Calculated properties

amorphous InGaZnO4 cooled from the melt at 270 K/ps, H atom (of a hydroxyl; nearest O at 1.000 and 1.62 Å; its O has Zn at 1.98 Å (which has 4 O), Zn at 2.03 Å (4 O), In at 2.31 Å (4 O)) at interstitial H (charge -1; as a hydroxyl; nearest metals Zn at 2.5 Å, Ga at 2.6 Å, Zn at 2.6 Å, Ga at 2.8 Å and In at 2.8 Å) / LAK on r2SCAN geometries (remark: such values missed their lab check, which had only other elements; a learned potential made the glass; it may ionize in a larger cell; metals trap two of the electrons, and in HSE06 such forms are almost never as stable as charge +1) / ²H QCC (C_Q) 0.188 MHz / EFG asymmetry parameter η 0.05
gallium zinc oxide (amorphous, 1 Ga per 1 Zn), H atom (of a hydroxyl; nearest O at 0.997 and 1.69 Å; its O has Ga at 1.83 Å (which has 4 O), Zn at 2.03 Å (4 O)) at interstitial H (charge -1; as a hydroxyl; nearest metals Zn at 2.3 Å, Ga at 2.3 Å, Ga at 2.5 Å, Ga at 3.2 Å and Zn at 3.3 Å) / DFT (r2SCAN) (remark: such values missed their lab check, which had only other elements; a learned potential made the glass; it may ionize in a larger cell; metals trap two of the electrons, and in HSE06 such forms are almost never as stable as charge +1; includes a lasting rearrangement of the glass) / ²H QCC (C_Q) 0.199 MHz / EFG asymmetry parameter η 0.17
a-InGaZnO (In:Ga:Zn = 1:4:1), H atom (of a hydroxyl; nearest O at 0.969 and 2.33 Å; its O has Ga at 1.85 Å (which has 4 O), In at 2.22 Å (6 O)) at interstitial H (charge +1; as a hydroxyl; nearest metals Ga at 2.5 Å, In at 2.7 Å, Ga at 2.8 Å, In at 3.1 Å and Ga at 3.2 Å) / HSE06 on r2SCAN geometries (remark: such values missed their lab check, which had only other elements; a learned potential made the glass) / ²H QCC (C_Q) 0.288 MHz / EFG asymmetry parameter η 0.08
a-InGaZnO (In:Ga:Zn = 2:1:3), H atom (of a hydroxyl; nearest O at 0.974 and 2.93 Å; its O has Zn at 2.23 Å (which has 4 O), Zn at 2.28 Å (5 O), In at 2.35 Å (6 O), In at 2.44 Å (6 O)) at interstitial H (charge -1; as a hydroxyl; nearest metals Zn at 2.5 Å, Zn at 2.6 Å, In at 2.7 Å, In at 2.9 Å and Zn at 2.9 Å) / DFT (r2SCAN) (remark: such values missed their lab check, which had only other elements; a learned potential made the glass; it may ionize in a larger cell; metals trap two of the electrons, and in HSE06 such forms are almost never as stable as charge +1) / ²H QCC (C_Q) 0.283 MHz / EFG asymmetry parameter η 0.02
amorphous In-Zn oxide (In:Zn = 1:3), H atom (neighbours Zn at 1.71 Å (which has 5 O), Zn at 1.72 Å (4 O); nearest O at 2.33 and 2.62 Å) at interstitial H (charge -1; as H on metal; nearest metals Zn at 1.7 Å, Zn at 1.7 Å, In at 2.6 Å, Zn at 2.8 Å and Zn at 3.0 Å) / LAK on r2SCAN geometries (remark: such values missed their lab check, which had only other elements; a learned potential made the glass; usually not the lowest form at this charge; includes a lasting rearrangement of the glass) / ²H QCC (C_Q) 0.064 MHz / EFG asymmetry parameter η 0.27
a-InGaZnO (In:Ga:Zn = 3:1:2), H atom (neighbours Ga at 1.73 Å (which has 3 O), Zn at 1.79 Å (3 O); nearest O at 2.71 and 2.75 Å) at an O vacancy holding one H (charge -1; as H on metal; the missing O was bonded to 1 In, 1 Ga and 2 Zn; nearest metals Zn at 1.9 Å, Ga at 1.9 Å, Zn at 2.4 Å, In at 3.2 Å and Ga at 3.4 Å) / DFT (r2SCAN) (remark: such values missed their lab check, which had only other elements; a learned potential made the glass; it may ionize in a larger cell; metals trap two of the electrons, and in HSE06 such forms are almost never as stable as charge +1) / ²H QCC (C_Q) 0.044 MHz / EFG asymmetry parameter η 0.58
a-InGaZnO (In:Ga:Zn = 10:1:1), H atom (of a hydroxyl; nearest O at 0.973 and 2.21 Å; its O has In at 2.11 Å (which has 6 O), In at 2.13 Å (6 O)) at interstitial H (charge +1; as a hydroxyl; nearest metals In at 2.6 Å, In at 2.6 Å, Ga at 2.7 Å, In at 3.1 Å and Zn at 3.2 Å) / DFT (r2SCAN) (remark: such values missed their lab check, which had only other elements; a learned potential made the glass) / ²H QCC (C_Q) 0.275 MHz / EFG asymmetry parameter η 0.06
a-InGaZnO (In:Ga:Zn = 2:2:1), H atom (of a hydroxyl; nearest O at 0.995 and 1.62 Å; its O has Zn at 1.91 Å (which has 4 O), Ga at 1.98 Å (5 O), Zn at 2.46 Å (5 O)) at interstitial H (charge -1; as a hydroxyl; nearest metals Zn at 2.3 Å, Zn at 2.4 Å, Ga at 2.7 Å, Zn at 2.7 Å and Ga at 2.7 Å) / DFT (r2SCAN) (remark: such values missed their lab check, which had only other elements; a learned potential made the glass; the structure isn't a minimum in HSE06; metals trap two of the electrons, and in HSE06 such forms are almost never as stable as charge +1) / ²H QCC (C_Q) 0.196 MHz / EFG asymmetry parameter η 0.07